polar orthorhombic (Pca21) HfO2 with Tb on 6.25% of the cation sites and compensating vacancies on 1.56% of the O sites (stress-free, one quasi-random Hf30Tb2O63 cell, single domain, axis 1 the long one and 3 along the polarization as counted from fluorite) was studied in PBEsol (remark: not checked against measurements), where its C44 equals 85 GPa, its C55 equals 80 GPa and its C66 equals 117 GPa.
polar orthorhombic (Pca21) HfO2 with La on 12.5% of the cation sites and compensating vacancies on 3.12% of the O sites, with the dopants filling adjacent cation planes in turn, normal to the polar phase's c axis (stress-free, Hf28La4O62 cell, single domain, axis 1 the long one and 3 along the polarization as counted from fluorite) was studied in LDA (remark: not checked against measurements; the polar phase is strongly distorted), where its C44 equals 74 GPa, its C55 equals 70 GPa and its C66 equals 93 GPa.
polar o-ZrO₂ co-doped with cation-site Y (6.25%) and anion-site H (3.12%) (σ = 0, Zr₃₀Y₂O₆₂H₂ SQS (one configuration), monodomain, direction 1 = longest axis, direction 3 = +P defined from the fluorite structure) was studied in r2SCAN+rVV10 (remark: not checked against measurements), where its C44 equals 84 GPa, its C55 equals 83 GPa and its C66 equals 117 GPa.